Simulation summary

* monoclinic HfO$_{2}$, ($\mathrm{F_{O}}$ + $\mathrm{Y_{Hf}}$) complex, charge +1, spin 1/2, on the O site with 3 Hf at a mean 2.08 Å, about C1 symmetry, nucleus: Hf with 7 O at 2.04 to 2.25 Å, 3.49 Å from the atom with the most spin: HSE net unpaired spin inside the atomic Voronoi polyhedron -0.003 electrons, d-orbital spin population in the atom's PAW sphere -0.003 electrons
* 3C-SiC (space group F-43m, no. 216), $\mathrm{Be_{Si}}$ center, 3C polytype, charge -1, spin 1/2, about C3v symmetry, nucleus: Si with 4 C at 1.88 to 1.89 Å, 4.64 Å from the atom with the most spin, mean of 3 alike: DD-PBE0 on HSE06 geometries net unpaired spin inside the atomic Voronoi polyhedron 0.005 electrons